Cs₂BaTe₂ (#72); DFT-PBEsol; m_e*: 0.31 mₑ
BaScAgSe₃ (#11), +1.6% equibiaxial strain in (001), other strain components zero; DFT-r2SCAN; directionally averaged hole effective mass (harmonic mean): 0.563 mₑ; strain energy: 4.040 meV/atom; mean biaxial stress (tension positive): 1.592 GPa
Sb₄S₂Se₃Te (#6); Hartree-Fock (remark: doubtful); real refractive index (193 nm): 5.671
RbSeO₂F (#11), (001) plane strained biaxially by +0.8%; MACE-MPA-0 (machine-learned potential); V/N: 23.0 Å³ per atom
BaCaPH (#186); DFT-PBEsol (remark: without LO-TO splitting); highest phonon wavenumber at q = 0 (without LO–TO splitting): 804 cm⁻¹
Ag₃InSe₂ (#155); SevenNet-l3i5 (machine-learned potential); V/N: 22.5 Å³ per atom
TlFeSe2 (C2/m), -2% uniaxial strain along [010]; HSE03 (remark: not the ground state; doubtful); computed band-gap energy: 0.00 eV [observed: unstrained TlFeSe2 (C2/m): band gap 0.68 eV (electrical conductivity vs temperature)]
fluorite-type PtSn2 (Fm-3m), -1.5% biaxial strain in the (111) plane; MS1; DOS near E_F (about ±0.2 eV): 0.316 states/eV per atom; mean carrier speed at the Fermi energy: 8.783 10⁵ m/s; strain energy: 5.045 meV/atom; mean biaxial stress (tension positive): -2.237 GPa
Cr3Co (Pm-3n); PET-OMat-S (machine-learned potential) (remark: without LO-TO splitting); highest phonon wavenumber at q = 0 (without LO–TO splitting): 277 cm⁻¹
FeAuAs₄ (#10); DFT-PBEsol; computed band-gap energy: 0.00 eV
NbRu₂CoAl₂ (#51); DFT-HSE06; E_form: -0.65 eV atom⁻¹
SnGe₂SiO₈ (#81); MACE-MPA-0 (machine-learned potential) (remark: without LO-TO splitting); highest phonon wavenumber at q = 0 (without LO–TO splitting): 942 cm⁻¹
GePtS₂Te₂ (#164), at the lattice parameters of GeSnS₂Te₂; DFT-HSE06; computed band-gap energy: 0.00 eV
Ca₄Bi₄O₈IBr₃ (#8), (010) plane strained biaxially by -1%; DFT-r2SCAN (remark: doubtful: the k-points may have missed a band edge, or a crossing of bands); m_e*: 0.64 mₑ
VFe2Ni3 (P4/mmm); DFT-r2SCAN; computed band-gap energy: 0.00 eV
Sr2GeO2S2 (C2/m), on the lattice of Sr2SnO2S2; HLE17; computed direct gap E_g,dir: 2.199 eV
CsVBr₆ (#216); DFT-PBEsol (remark: doubtful: two programs disagree under PBEsol); R(589 nm): 4.033 %; real refractive index (589 nm): 1.494; imaginary refractive index (589 nm): 0.086
TaNb3Ni8 (P3m1), -0.5% biaxial strain in the (10-10) plane; PET-OMAD-S (machine-learned potential); strain energy: 0.644 meV/atom; mean biaxial stress (tension positive): -1.636 GPa
Cd₂Zn₂S₃Se (#156); DFT-PBEsol (remark: doubtful); total (electronic + ionic) dielectric constant: 9.8
Cu₂HgTiS₄ (#121), ε_[100] = +2.25%, uniaxial; DFT-PBEsol; V/N: 19.7 Å³ per atom
C28H14O6 (P21/c); rVV10; m_e*: 2.45 mₑ
Cs₄Rb₂SbP (#187), at the lattice parameters of Cs₄K₂SbP; DFT-r2SCAN; computed band-gap energy: 0.34 eV
Pb₇Se₃Te₄ (#160); DFT-PBEsol (remark: doubtful); m_e*: 0.12 mₑ
Cr3Si-type V₃Pt, at 6 gigapascals; WC; DOS near E_F (about ±0.2 eV): 1.420 states/eV per atom